Computed values

c-BN:S (F-43m) with S_N on 1.56% of N sites, 1.3×10²¹ cm⁻³ (neutral dopants in a periodic supercell, undoped r2SCAN lattice parameters, without SOC) was studied in HSE06 on r2SCAN geometries (remark: not checked against measurements), where its Fermi level above the conduction band edge (undoped host with as many electrons in rigid bands) equals 0.494 eV and its density of states at the Fermi level (undoped host with as many electrons in rigid bands) equals 4.2e+21 per eV per cm³.
Within r2SCAN ΔSCF on HSE06 geometries, an O atom (bonded to 1 Ga at 1.86 Å, 1 Hf at 2.08 Å and 1 In at 2.12 Å; 2.1 Å from the defect's centre; 1.8 Å into the amorphous InGa3Zn2O8 from the interface) at a Ga vacancy with added 3 H (charge +3; spin moment 1 μB; 2.4 Å into the amorphous InGa3Zn2O8 from the interface) in a stack of non-crystalline HfO2 layer over a non-crystalline InGa3Zn2O8 underlayer (remark: atoms' shifts narrowly missed their lab check; one small model of the interface; the mean of any spin-split line; includes a wider rearrangement of the stack; an unsure alignment; atoms move off their sites) is found to have a core-level O 1s binding-energy shift (relative to the same atom without the defect) of 0.71 eV.
Within DD-PBE0 on HSE06 geometries, a defect pair of a Si-on-Zr substitution and a Sr-on-Zr substitution in baddeleyite (zirconium dioxide) (charge -1, spin 1/2, about C1 symmetry, nucleus: O with 3 Zr at 2.03 to 2.14 Å, 2.68 Å from the atom with the most spin) (remark: this charge is never the stable one) is found to have an isotropic ¹⁷O hyperfine coupling a of -6.74 MHz, an axial ¹⁷O hyperfine coupling b (A∥ = a + 2b) of -5.46 MHz, a quadrupole coupling eQVzz/h of ¹⁷O of -0.51 MHz and a net spin on the atom (in its Voronoi cell) of 0.031 electrons.
A Zn atom (bonded to 4 O; 3.58 Å from the defect) at an O vacancy (charge +2; the missing O was bonded to 4 Zn; nearest metals Zn at 1.9 Å, Zn at 2.0 Å, Zn at 2.1 Å, Zn at 2.9 Å and Zn at 3.3 Å) in amorphous oxide of In and Zn in the atomic ratio 1:5 was studied in DFT-r2SCAN (remark: not checked against measurements; a learned potential made the glass; without the cell's charged background, about 0.2 eV higher per unit of positive charge; with the core hole its sign may differ), where its initial-state Zn 1s binding-energy shift (relative to its element's mean in the defect-free film) equals 0.17 eV and its initial-state Zn 1s binding-energy shift (relative to the same atom without the defect) equals -0.35 eV.
Within rev-vdW-DF2, the band of the O-H stretch of weakly hydrogen-bonded OH bonded to Si (the 2nd highest in wavenumber of 3 such; one mode per cell) at the reacting site after the step O-H* + HfI4 → O-HfI3* + HI on α-cristobalite SiO2(101) with 4.9 single silanols per nm² (1.6 nm² cell) (remark: such values missed their lab check in r2SCAN+rVV10; the product may have lower forms) is found to have a harmonic wavenumber of 3568 cm-1.
Within transition-state theory on r2SCAN+rVV10, the reaction Hf-O + CH3OH → Hf-OCH3 + H-O of one molecule with one Hf-O bond in HfSiO4 in the amorphous state (for a single site chosen for its low-energy transition state, bond length 1.98 Å, the Hf under attack bound to 6 O and the departing O to 1 Si and 1 Hf at 142° to that bond) (remark: not checked against measurements; a learned potential made the glass; other bonds change too; the attacked bond doesn't fully break; a higher saddle may lie on the way; no tunnelling or back reaction) is found to have a log10 of the prefactor in s⁻¹ (including the zero-point term, 25 °C) of 14.6, a log10 of the prefactor in s⁻¹ (including the zero-point term, 400 °C) of 13.5 and a log10 of the prefactor in s⁻¹ (including the zero-point term, 900 °C) of 13.2.
Within DFT-r2SCAN, Ga substituting for Al at the Σ9 (221)[1-10] symmetric tilt grain boundary in fcc Al (one Ga atom per 0.48 nm² of boundary, pulled along its normal at 0 K with the lateral lattice held, 80-site bicrystal 5.6 Å across at its narrowest with boundaries 14 Å apart, strain counted from the clean bicrystal's length) (remark: not fully relaxed) is found to have a radius of the largest void, to the nearest nucleus (at 21% strain) of 3.0 Å and a largest lateral slip between neighbouring atoms (at 21% strain) of 0.7 Å.
Within rev-vdW-DF2, AlH(CH3)2 adsorbed on Al/Co-terminated CoAl(110) precovered with 3.3 PF3 per nm² (0.91 nm² cell) (remark: this method missed its lab check on clean surfaces; a pose with a barely broken bond is lower; an adsorbed state may be short-lived; only a state on top of the layer, and a chemisorbed one may have been missed; it may split as it lands) is found to have an adsorption energy (negative if bound) of -0.39 eV.
The band of the bend of OH bonded to Ga and In (mixed with the Al-O stretch of O bonded to Al and two Zn; the 3rd highest in wavenumber of 3 such; one mode per cell) at the reacting site after the step O-H* + O-AlCl2* → (O)2AlCl* + HCl (earlier: AlCl3 monomer binds at O-H and loses Cl as HCl) on amorphous InGaZnO4 surface carrying 6.9 × 10¹⁴ OH/cm² (1.2 nm² surface cell) was studied in r2SCAN+rVV10 (remark: not checked against measurements; one small patch, and a learned potential made the glass; other bonds also changed, which the equation doesn't show; the product may have lower forms), where its infrared intensity (per cell, field normal to the surface) equals 0.0 km/mol.
Within DFT-r2SCAN, As replacing N at a full screw dislocation in cubic boron nitride (BN) (space group #216) (b = 1/2⟨110⟩, ξ ∥ ⟨110⟩, lowest-energy core among those found, 10.2 Å of line per defect) (remark: not checked against measurements) is found to have a transition level above the bulk valence band (0/-2, at the core) of 3.63 eV and a transition level above the bulk valence band (+1/0, in the bulk) of 0.36 eV.
the TS of the protolysis AlCl2F(g) + HF(g) → AlClF2(g) + HCl(g) (singlet PES) was studied in ωB97X-D3(BJ), where its H-Cl distance (forming bond) equals 1.51 Å and its H-Cl Mayer bond order (forming bond) equals 0.55.
A C-on-O substitution in wurtzite zinc oxide (space group #186) (charge state +4, off-site C (interstitial–vacancy-like), free-carrier scattering neglected, directionally averaged) was studied in HSE06 (partly with r2SCAN force constants) + T-matrix and Boltzmann transport (remark: the same calculation in r2SCAN missed its lab check on dopants that give free carriers; the defect's scattering is probably a little low; rough, as it's largely extrapolated to long waves; from a small supercell, whose images affect the defect strongly; rough, as an atom is too loosely held to be harmonic; the force constants are rough), where its lattice thermal conductivity at 300 K (1e21 defects/cm³) equals 4.72 W/(m K).
a 4-layer stack of GaS in AbbA BaaB AccA CaaC stacking (sites lettered from the bottom, anions in capitals) was studied in optB86b-vdW (remark: not checked against measurements), where its spacing between the facing atomic planes of layers 1 and 2 (from the bottom) equals 3.157 Å, its spacing between the facing atomic planes of layers 2 and 3 (from the bottom) equals 3.118 Å and its spacing between the facing atomic planes of layers 3 and 4 (from the bottom) equals 3.157 Å.
A substitutional Y dopant in diamond (carbon) (charge 0, spin 1/2, about Cs symmetry, nucleus: Y with 12 C at 1.94 to 2.65 Å, part of the defect, 1.94 Å from the atom with the most spin) was studied in PBEsol on HSE06 geometries (remark: hardly checked against measurements for such a metal; the orbital term is left out, and may be large; the isotropic part lacks core polarization), where its isotropic ⁸⁹Y hyperfine coupling a equals 6.08 MHz and its axial ⁸⁹Y hyperfine coupling b (A∥ = a + 2b) equals -18.7 MHz.
tetragonal niobium trialuminide (NbAl3) (space group #139) (D0₂₂ type, tensile loading along [100] superimposed on 8 GPa hydrostatic pressure held fixed, remaining stresses relaxed, stress and strain referred to the pressurized reference state) was studied in DFT-r2SCAN (remark: past the first instability in r2SCAN), where its strain enthalpy (at 15% tensile strain) equals 221.3 meV/atom, its strain enthalpy (at 16.2% tensile strain) equals 252.0 meV/atom and its strain enthalpy (at 17.5% tensile strain) equals 269.2 meV/atom.
SiHCl3 adsorbed on the Ru/Si-terminated (110) facet of RuSi with CsCl-type structure at an Cl precoverage of 7.2 per nm² (supercell area of 0.97 nm²) was studied in rev-vdW-DF2, where its longest Cl-Si bond length within the adsorbate equals 2.05 Å and its Si-H bond length within the adsorbate equals 1.48 Å.
Within DFT-r2SCAN, Si dangling bond back-bonded to two Si and one O near the HfSiO4/Si(001) interface (0.6 Å into the Si from interface 2, the lower (001) face of Si against HfSiO4, total charge +1, reaction: Si-H → bare Si + H in a nearby bond) (remark: one path at one site in one model; the products have a lower arrangement; the same calculation in HSE06 missed its lab check) is found to have an energy of the final state relative to the neutral passivated site alone and a hole at the valence edge of Si of 1.95 eV.
Within rev-vdW-DF2, the reaction cyclo[CH(O)CH2CH2CHCHCH2CH2CH]* → cod* + O* on Rh(100) (cod: 1,5-cyclooctadiene) (remark: this method missed its lab check) is found to have an activation barrier from the adsorbed reactant of 0.85 eV.
Within ωB97M-V/SMD//B3LYP-D4, the ninth intermediate in the aqueous cleavage of the Si-N bond of Si(NH2)3-N(SiH3)2 (a cluster model of silicon nitride) by HF with H3PO4 (3 further explicit waters, etchant at 1 mol/L, its parts already together, associative path; at this point: adduct) is found to have a Si-N Wiberg bond order (bond to the leaving group) of 0.46, an intrinsic atomic orbital charge on the central Si of 1.77 e and an intrinsic atomic orbital charge on the leaving N of -1.10 e.
Within DFT-HSE06, a defect pair of a Ca-on-Ga substitution and a Li-on-Ga substitution in beta-gallium(III) oxide (charge 0, spin 1/2, on the Ga site with 4 O at a mean 1.84 Å and the Ga site with 6 O at a mean 2.00 Å, about C1 symmetry, nucleus: O with 3 Ga at 1.84 to 1.94 Å, 2.57 Å from the atom with the most spin) is found to have a net p spin on the atom (in its PAW sphere) of 0.010 electrons.
The etch step (*Si)2(*SiH)Si(NH2) + HF(g) + H2O(g) → (*Si)2SiF(NH2) + *SiH2 + H2O(g) (HF breaking the Si-Si dimer bond, with H2O as the proton's relay) on slab of Si(100)-(2×1) with one NH2 and one H bonded to every dimer, NH2 lining one side of the row and H the other (cell area 1.18 nm²) was studied in transition-state theory on HSE06-D3(BJ)//r2SCAN+rVV10 with a ωB97M-V cluster correction (remark: r2SCAN+rVV10 missed its lab check on barriers), where its log10 of the rate constant of crossing the barrier in s⁻¹ (from the adsorbed state, 25 °C) equals -22.9, its log10 of the rate constant of crossing the barrier in s⁻¹ (from the adsorbed state, 250 °C) equals -7.5 and its log10 of the rate constant of crossing the barrier in s⁻¹ (from the adsorbed state, 600 °C) equals 0.8.
Within ωB97M(2) with measured sublimation enthalpies, the reaction Al(CH3CH(CH2)CH3)3(g) + 1/3 [CuI]3(g) → Cu(s) + Al(CH3CH(CH2)CH3)2I(g) + CH3C(CH2)CH3(g) + 1/2 H2(g) (remark: the same calculation in ωB97M-V missed its lab check) is found to have a reaction enthalpy at 298 K of 0.07 eV.
Within harmonic transition-state theory on r2SCAN+rVV10//rev-vdW-DF2, the reaction Ni(EtCp)* + H* → Ni* + EtCpH* on Al-terminated Ni2Al3(10-11) (EtCpH: 1-ethylcyclopentadiene) (remark: the same calculation in rev-vdW-DF2 missed its lab check on barriers; the surface itself rearranges; the saddle is only one stage's, and another may be higher; DFT didn't follow the whole path) is found to have a log10 of the forward rate constant in s⁻¹ (200 °C, per site at unit coverages) of -20.8, a log10 of the forward rate constant in s⁻¹ (300 °C, per site at unit coverages) of -15.1 and a log10 of the forward rate constant in s⁻¹ (400 °C, per site at unit coverages) of -11.1.
Within harmonic transition-state theory on optB88-vdW//rev-vdW-DF2, the surface reaction N2H4(ads) → 2 NH2(ads) on Mo(321) with NH preadsorbed at a coverage of 12.6 nm⁻² (supercell area of 1.11 nm²) (remark: the same calculation in rev-vdW-DF2 missed its lab check on clean surfaces' barriers; the barrier may be too high, as the path starts above the reactants' lowest state) is found to have a log10 of the forward rate constant in s⁻¹ (200 °C) of 7.5, a log10 of the forward rate constant in s⁻¹ (300 °C) of 8.4, a log10 of the forward rate constant in s⁻¹ (400 °C) of 9.0 and a log10 of the backward rate constant in s⁻¹ (300 °C, per site at unit coverages) of -25.6.